| crystal | case | functional | remark | result |
|---|---|---|---|---|
| Si(110) with a monolayer of H (one on each outermost Si atom) | etch step (*Si)(*SiH)2Si(OH) + H2O2(g) → (*SiH)2Si(OH)2 + *Si(OH) (H2O2 breaking the Si-Si back bond), cell area 1.25 nm² | HSE06-D3(BJ)//r2SCAN+rVV10 | its k-points omit Γ, so the gap may be too wide | calculated electronic gap of the starting thin slab model, counting surface states 2.50 eV; E_HOMO (slab, before reaction, vs. vacuum) -5.63 eV; lowest unoccupied orbital energy of the initial slab on the absolute vacuum scale -3.12 eV; calculated gap between the highest occupied and lowest unoccupied levels of the thin slab, surface states included, after the step and loss of any gaseous product 2.53 eV; top of the slab's occupied states relative to vacuum at the end of the step, with any evolved gas removed -5.42 eV; vacuum-referenced energy of the slab's lowest unoccupied state after reaction and desorption of any volatile product -2.88 eV |
| OH-covered a-SiO₂ with 4.1 OH sites per nm² | reaction O-H* + SiH2(NHtBu)2 → O-SiH(NHtBu)2* + H2 (first ligand exchange), cell area 1.45 nm² | HSE06-D3(BJ)//r2SCAN+rVV10 | one patch of a glass that a learned potential made | calculated E_gap (thin slab, incl. surface states, before reaction) 7.32 eV; pre-reaction HOMO level of the slab relative to E_vac -9.10 eV; position of the initial slab's lowest empty electronic state relative to E_vac -1.78 eV; calculated E_gap (thin slab, incl. surface states, TS) 4.94 eV; calculated E_gap (thin slab, incl. surface states, after reaction, any gas product removed) 5.28 eV; highest occupied orbital energy E_HOMO of the reacted slab (vacuum level at zero, any gaseous product desorbed) -6.70 eV |
| β-Si3N4(10-10) with 4.5 NH2 and 4.5 NH per nm² | etch step (*N)3Si(NH2) + HCl(g) → (*N)3SiCl + NH3(g) (HCl replacing NH2), 1.32 nm² cell | HSE06-D3(BJ)//r2SCAN+rVV10 | - | calculated electronic gap of the starting thin slab model, counting surface states 4.68 eV; E_HOMO (slab, before reaction, vs. vacuum) -5.51 eV; lowest unoccupied orbital energy of the initial slab on the absolute vacuum scale -0.84 eV; calculated gap between the highest occupied and lowest unoccupied levels of the thin slab, surface states included, after the step and loss of any gaseous product 4.91 eV; top of the slab's occupied states relative to vacuum at the end of the step, with any evolved gas removed -5.81 eV; vacuum-referenced energy of the slab's lowest unoccupied state after reaction and desorption of any volatile product -0.90 eV |